DFT results

OH-terminated amorphous HfO2 (6.7 OH nm⁻²), reaction [C4H9S]* + HfI4 → I* + [C4H9S]HfI3 at a full inhibitor layer of butanethiol (bound by BuSH + OH* → C4H9S* + H2O; 3.3 per nm²), 10 Pa gas pressure, 1.19 nm² cell by transition-state theory on rev-vdW-DF2//r²SCAN+rVV10 (remark: not checked against measurements; in the adsorbed product the ligand only bridges to the surface; one patch of a glass that a learned potential made; with estimated vibrations) → Arrhenius desorption energy E_des of the gaseous product, T = 250 °C 0.79 eV, log10 of the rate coefficient for desorption of the gaseous product in s⁻¹ at 250 °C 13.0
OH-terminated amorphous SiO2 (4.1 OH nm⁻²), reaction O-H* + Hf(OiPr)4 → O-Hf(OiPr)3* + iPrOH (Hf(OiPr)4 = tetraisopropoxohafnium), 10 Pa gas pressure, 1.45 nm² cell by transition-state theory on rev-vdW-DF2//r²SCAN+rVV10 (remark: not checked against measurements; one patch of a glass that a learned potential made; the slab has a lower form) → Arrhenius desorption energy E_des of the gaseous product, T = 250 °C 0.73 eV, log10 of the rate coefficient for desorption of the gaseous product in s⁻¹ at 250 °C 10.6